{"compound": "Pd3Bi2S2", "space_group": "I213", "system": "r2SCAN structure", "method": "LAK + Boltzmann transport with a constant mean free path", "remark": "not checked against measurements", "orbital magnetoresistance with the field perpendicular to the current (three-axis average, field × mean free path = 100 T nm) [%]": 0.94, "orbital magnetoresistance with the field perpendicular to the current (three-axis average, field × mean free path = 1000 T nm) [%]": 42, "longitudinal orbital MR (three-axis average, field × mean free path = 100 T nm) [%]": 0.51, "longitudinal orbital MR (three-axis average, field × mean free path = 1000 T nm) [%]": 19}